orthorhombic boron nitride (BN) (space group Fmm2, No. 42), -1% uniaxial deformation along [001]
functional: rev-vdW-DF2
energy relative to the unstrained cell: 2.454 meV/atom
uniaxial stress, positive in tension: -8.535 GPa

cubic lithium zinc arsenide (LiZnAs) (space group F-43m, No. 216), cell parameters taken from LiZnP
functional: MACE-MPA-0 (machine-learned potential)
bulk modulus: 88 GPa

tetragonal Yb₂SO (space group P4/mmm, No. 123), biaxially strained by -2% in the (001) plane
functional: PBEsol
remark: 4f levels left out
energy relative to the unstrained cell: 11.37 meV/atom
mean in-plane stress, positive in tension: -5.368 GPa

monoclinic In₂GaPAs₂ (space group Cm, No. 8), +1% uniaxial deformation along [001]
functional: MACE-MPA-0 (machine-learned potential)
volume: 27 Å³/atom

hexagonal CsBa₂AsCl₂ (space group P-6m2, No. 187), +2.25% uniaxial deformation along [11-20]
functional: vdW-DF-C09
lowest optical phonon at the zone centre (negative if imaginary): 38.93 cm⁻¹

HfSn2GeO8 (space group Cmm2), +3% uniaxial strain along [100], other dimensions held
functional: LDA
remark: doubtful
energy relative to the unstrained cell: 12.41 meV/atom

ScTaCl8 (space group P2), -1% biaxial strain in the (001) plane
functional: LDA
remark: doubtful: it includes the strain energy of another functional's geometry
energy relative to the unstrained cell: -3.278 meV/atom

hexagonal LiCo₆B₄ (space group P-6m2, No. 187)
functional: rSCAN
net moment: 0.4 μB/atom

monoclinic In₂GaN₃ (space group Cm, No. 8), +2.4% uniaxial deformation along [001]
functional: GFN1-xTB (tight binding)
energy relative to the unstrained cell: 2.356 meV/atom
uniaxial stress, positive in tension: 2.026 GPa

rock-salt SnS (space group Fm-3m)
functional: PBE
energy of formation: -0.4 eV/atom
measured: SnS (Pnma): formation enthalpy -100.4 kJ/mol (298 K, marked uncertain)

HfO2 (space group Pca21)
functional: HSE06@PBE
calculated band gap: 6.3 eV
measured: HfO2 (phase not stated): band gap 5.9 eV

Si2C3 (space group R3m), at 1.5 GPa
functional: r2SCAN+rVV10
remark: doubtful: the cell's symmetry or starting geometry may have kept it from a lower structure
volume: 10 Å³/atom